Simulation summary

compound, system, method, remark, relative energy E_rel with the polar configuration as reference [meV per 4-atom cell]
single layer of SnS-type SnS, "+1% in-plane biaxial strain, no polar off-centering, same unit cell as the polar structure", r2SCAN+rVV10, not checked against measurements, 152.56
an SnS-type monolayer of GeSe, "at -2% strain along the armchair axis with the other axis held, in a form with the polar displacement turned along the zigzag axis, on the polar form's lattice", r2SCAN+rVV10, "not checked against measurements; the gap closes away from the polar form, so it's sensitive to the k-mesh", 438.31
an SnS-type monolayer of GeS, "at +4% biaxial strain, in a form with the polar displacement turned along the zigzag axis, on the polar form's lattice", DFT (PBEsol), not checked against measurements, 155.21
an SnS-type monolayer of SnSe, "at -4% biaxial strain, in a form with no polar shift, on the polar form's lattice", DFT (PBEsol), not checked against measurements; it has no polar well, 0.00
single-layer SnTe with the SnS-type structure, "at -2% strain along the armchair axis with the other axis held, in a form with the polar displacement turned along the zigzag axis, on the polar form's lattice", r2SCAN meta-GGA, not checked against measurements, 9.66